Simulation summary

With r2SCAN meta-GGA, we obtain for Sr2Ag3ZnGa4 intermetallic [P-4m2] an imaginary part of the interband dielectric function at 0.5 eV of 67, an imaginary part of the interband dielectric function at 0.75 eV of 35, an imaginary part of the interband dielectric function at 1 eV of 33, an imaginary part of the interband dielectric function at 1.25 eV of 22, an imaginary part of the interband dielectric function at 1.5 eV of 22 and an imaginary part of the interband dielectric function at 2 eV of 12.
With r2SCAN meta-GGA, we obtain for Sc3Co intermetallic [Pnma] an imaginary part of the interband dielectric function at 3 eV of 14 and an imaginary part of the interband dielectric function at 5 eV of 5.3.